Within r2SCAN on HSE06 geometries, the Co<sub>i</sub> defect in c-silicon (charge 0, spin 1/2, about D3d symmetry, nucleus: Si with 4 Si at 2.36 to 2.37 Å, 3.52 Å from the atom with the most spin, mean of 2 alike) (remark: not HSE06's ground state; the isotropic part lacks core polarization) is found to have an isotropic ²⁹Si hyperfine coupling a of -10.9 MHz and an axial ²⁹Si hyperfine coupling b (A∥ = a + 2b) of -0.42 MHz.

Within HSE06 hybrid DFT, Cr on Si's site in 3C-SiC (F-43m) (3C polytype, charge +1, spin 1/2, about D2d symmetry, nucleus: Si with 4 C at 1.88 to 1.92 Å, 3.09 Å from the atom with the most spin, mean of 4 alike) (remark: the isotropic part lacks core polarization) is found to have an isotropic ²⁹Si hyperfine coupling a of -4.24 MHz and an axial ²⁹Si hyperfine coupling b (A∥ = a + 2b) of 0.83 MHz.